First-principles data

a-In-Ga-O (cation ratio In:Ga = 1:2), In atom (neighbours O at 2.13, 2.15, 2.15, 2.18, 2.25 and 2.35 Å; nearest metal Ga at 3.07 Å; 4.85 Å from the defect) at an O vacancy (charge +1; the missing O was bonded to 2 In and 1 Ga; nearest metals Ga at 1.7 Å, In at 2.0 Å, In at 2.3 Å, Ga at 3.4 Å and Ga at 3.4 Å) by LAK on r2SCAN geometries (remark: a learned potential made the glass; this form is never the stable one in HSE06) → s contribution to the local spin moment in the PAW sphere 0.004 electrons, n_p↑ − n_p↓ within the atomic PAW sphere 0.004 electrons, d-orbital spin population in the atom's PAW sphere 0.002 electrons
the reaction IrCl(CO)3* + Zn* → Ir(CO)3* + ZnCl* on Ir(111) by RPBE//rev-vdW-DF2 (remark: a lower minimum lies just before the saddle; the top lies below the separated reactants or products) → energy barrier measured from the isolated adsorbed reactants -0.20 eV
Ge (Fd-3m) doped with 0.463 at.% substitutional As (2.0×10²⁰ cm⁻³), periodic neutral impurities, r2SCAN lattice of the undoped host, spin-orbit coupling neglected, conduction band minimum taken at the L point by TASK on r2SCAN geometries (remark: the same calculation in HSE06 missed its lab check; the sampled k-points may miss some valleys) → Fermi energy measured from the top of the valence band 0.952 eV, optical band gap widening 0.266 eV, electron conductivity effective mass 0.145 m0, intraband plasma frequency 1.39 eV
wurtzite GaN doped with 33.3% Lu on the cation sites, (0001) film, ε_xx = ε_yy = +1%, single SQS cell (Ga32Lu16N48) by DFT (LDA) (remark: the same calculation in r2SCAN+rVV10 missed its lab check) → basal-plane high-frequency permittivity ε_∞,11, 3 ∥ c 6.28, ε∞ (E ∥ c) 6.43
first transition state in the aqueous cleavage of the Si-B bond of SiH2(OH)-BH3⁻ (a cluster model of boron-doped silicon) by water, 3 further explicit waters, in pure water, direct path with no adduct; at this point: H transfer by ωB97M-V/SMD//B3LYP-D4 → Wiberg bond index of the Si–B bond to the leaving group 0.97, intrinsic atomic orbital partial charge on the central silicon atom 0.95 e, IAO charge on the leaving B -0.60 e
the gas-phase dissociative ionization e⁻ + nPrCOOH → CH3CH2CH2CO2⁺ (as loosely held pieces) + H + 2 e⁻, parent molecule: butyric acid by CCSD(T)//ωB97X-D3(BJ) → thermochemical threshold at 0 K 11.01 eV
isolated W atom on free-standing monolayer 1H-MoS2 with one ring bounded by three vacant S columns by r2SCAN+rVV10 (remark: this method missed its lab check; a lower state that displaces an atom of the sheet isn't counted) → binding energy at the most stable site, relative to the free atom (positive = bound) 7.13 eV, energy at the most stable site relative to bulk W 1.22 eV, energy of the lowest-energy site referenced to the adatom on the pristine sheet -5.21 eV
one added water molecule (whole or as two hydroxyls) in amorphous In-Zn oxide (In:Zn = 5:1), at a site beside a void where it rests at charge 0 as two hydroxyls, with O bonded to In at 2.12 Å, In at 2.12 Å, In at 2.19 Å, and O bonded to Zn at 2.13 Å, Zn at 2.15 Å, In at 2.16 Å, Fermi level at the conduction band minimum, against water vapour by DD-PBE0 (remark: a learned potential made the glass; not checked against measurements, and a related check on crystals missed; without dispersion; one site in one model) → E^f (q = 0) -1.54 eV
Mo on Te's site beside a vacancy of Te in the same plane in free-standing monolayer 2H-MoTe2 by rev-vdW-DF2 (remark: the same atoms are lower as another defect; not checked against measurements) → association energy (positive if bound) for neutral defects 0.34 eV
aqueous cleavage of the Si-O bond of Si(OH)3-OB(OH)3⁻ (a cluster model of borosilicate glass) by water, 3 additional explicit water molecules, pure water, associative mechanism by PBE0-D3(BJ)/SMD//B3LYP-D4 (remark: this method missed its lab check; the change with temperature is unreliable) → decadic logarithm of the Eyring–Polanyi rate per bond in s⁻¹ at 80 °C in neat water -2.9, decadic logarithm of the Eyring–Polanyi rate per bond in s⁻¹ at 160 °C in neat water -2.0
HfO2/SiO2 (IL)/Si(110), O atom (bonded to 2 Si at 1.61 to 1.67 Å with an angle of 141°; 3.3 Å from the defect's centre; 0.6 Å into the amorphous SiO2 from the Si/SiO2 interface at the channel's lower face) at a Si dangling bond (backed by three Si, a centre of the Pb family) (charge -1; 0.6 Å into the Si from the Si/SiO2 interface at the channel's lower face) in a stack by PBEsol ΔSCF on HSE06 geometries (remark: atoms' shifts narrowly missed their lab check; one small model of the interface) → O 1s core-electron binding energy (CEBE) minus its mean inside the amorphous SiO2 on the channel's top face without the defect -1.15 eV, initial-state part of the O 1s shift (relative to the mean line inside the amorphous SiO2 on the channel's upper face without the defect) -0.49 eV, final-state (screening) part of the O 1s shift (relative to the mean line inside the amorphous SiO2 on the channel's upper face without the defect) -0.66 eV
gas-phase formation of the bare Rh⁺ ion via e⁻ + Rh(OAc) → Rh⁺ + OAc + 2e⁻ by r2SCAN-D4//ωB97X-D3(BJ) (remark: not checked against measurements; an atom's spin-orbit lowering may be too small) → thermochemical threshold at 0 K 11.04 eV
monoclinic hafnium oxide [P21/c, monoclinic], Sr at the Hf position, spin magnetic moments of 2 and 1 μB in charge states +2 and +1, respectively, metastable in charge state +1 by DFT (r2SCAN) (remark: one charge would lose its carrier to a band; the host itself traps this carrier about as well; this method missed its lab check) → (2+/+) CTL above the VBM -0.12 eV, (2+/+) CTL below the CBM 4.70 eV
O at the Σ11 [1-10] symmetric tilt grain boundary with (113) boundary plane in fcc Rh, 1.19 at/nm² of solute by RPBE (remark: the same calculation in r2SCAN missed its lab check) → E_seg at the most stable site (reference: most stable site in bulk Rh, negative = bound) -0.55 eV
InGaZnO4 in a low-density amorphous state at 4.75 g/cm³, O atom (bonded to 2 In and 1 Ga; 2.79 Å from the defect) at an O vacancy holding two H (charge 0; as two H on metals; the missing O was bonded to 2 In and 1 Zn; nearest metals In at 2.1 Å, In at 2.5 Å, Zn at 2.5 Å, Zn at 2.6 Å and Zn at 3.7 Å) by DFT (r2SCAN) (remark: not checked against measurements; a learned potential made the glass; with the core hole its sign may differ) → initial-state O 1s binding energy relative to the average for oxygen in the defect-free film 0.40 eV, initial-state O 1s core-level binding energy shift relative to the same atom in the defect-free structure -0.06 eV
the first intermediate in the aqueous cleavage of the Si-N bond of Si(NH2)2(OH)-N(SiH3)2 (a cluster model of silicon nitride) by HF, 3 further explicit waters, etchant at 1 mol/L, associative path; at this point: adduct by B3LYP-D4/C-PCM → r(Si–N_leaving) 1.763 angstrom, d(Si–F) of the new bond 1.714 angstrom, new bond–leaving group bond angle 96 degrees
cubic tungsten [Im-3m, cubic], P in an interstitial position, in 1 bar PH3 + 1 bar H2, provided no compound precipitates by r2SCAN+rVV10 on rescaled r2SCAN geometries (remark: not checked against measurements) → common logarithm of the equilibrium P-to-host atom ratio in solid solution at 100 °C -76.2, common logarithm of the equilibrium P-to-host atom ratio in solid solution at 400 °C -41.9, common logarithm of the equilibrium P-to-host atom ratio in solid solution at 800 °C -25.9
isolated slab of 6 cation layers cleaved from bulk α-Al2O3 (corundum, R-3c) along the (01-12) plane, hkl relative to a 4.8 Å × 4.8 Å × 13.0 Å cell, unpassivated by r2SCAN+rVV10 (remark: not checked against measurements; the k-mesh can miss a band edge) → average ionization potential of the two surfaces 6.56 eV, E_vac − E_CBM averaged over both faces 1.79 eV, computed energy band gap (counting any surface states) 4.77 eV
cubic tungsten mononitride [Pm-3m, cubic], Ni at the W position by DFT (r2SCAN) (remark: not checked against measurements) → Ni impurity formation energy, referenced to bulk Ni and bulk W 2.27 eV
the reaction Ru(acac)2* → Ru(acac)* + acac* on Ru/Si-terminated CsCl-type RuSi(110), acac: acetylacetonate by optB88-vdW//rev-vdW-DF2 (remark: this method puts whole depositions too far uphill) → surface reaction energy ΔE, each adsorbate in its own cell 0.32 eV
surface reaction Al(CH3CH(CH2)CH3)3Cl(ads) + TiCl3(ads) → Al(CH3CH(CH2)CH3)2Cl(ads) + Ti(CH3CH(CH2)CH3)Cl3(ads) on Al3Ti(110) with Al termination by rev-vdW-DF2 (remark: this method puts whole depositions too far uphill) → surface reaction energy ΔE, each adsorbate in its own cell -0.66 eV
amorphous InGaZnO_x (In/Ga/Zn molar ratio 4/2/3), O atom (bonded to 2 In and 1 Ga; 2.71 Å from the defect) at an O vacancy (charge +2; the missing O was bonded to 2 In, 1 Ga and 1 Zn; nearest metals Zn at 2.0 Å, In at 2.2 Å, Ga at 2.3 Å, In at 2.6 Å and Zn at 3.1 Å) by DFT (r2SCAN) (remark: not checked against measurements; a learned potential made the glass; without the cell's charged background, about 0.2 eV higher per unit of positive charge; with the core hole its sign may differ) → initial-state O 1s binding energy relative to the average for oxygen in the defect-free film 0.14 eV, initial-state O 1s core-level binding energy shift relative to the same atom in the defect-free structure 0.23 eV
reaction HCl* → Cl* + H* on Si-terminated C54-TiSi2(111) precovered with 10.3 Cl per nm², supercell area of 1.36 nm² by harmonic transition-state theory on RPBE//rev-vdW-DF2 (remark: the layer has a lower arrangement that the search missed; the surface itself rearranges; counts from the reactant's rearranged layer; may include a further rebuilding of the surface; the saddle is mainly another motion than the bond's breaking) → log10 γ (reaction probability per gas-phase collision with the surface, no blocking by the layer, 300 °C) -13.3
the reaction AlH2(Cp)* → AlH(Cp)* + H* on Al/Co-terminated CoAl(110) by r2SCAN+rVV10//rev-vdW-DF2 (remark: this method puts whole depositions too far uphill; the slab's lower magnetic state isn't used) → surface reaction energy ΔE, each adsorbate in its own cell -0.09 eV